{"formula": "WPt6Al6", "sg": "Cm", "case": "-3% biaxial strain in the (001) plane", "xc": "PBEsol", "density of electronic states g(E) within roughly 0.4 eV on either side of the Fermi level [states/eV per atom]": 0.438}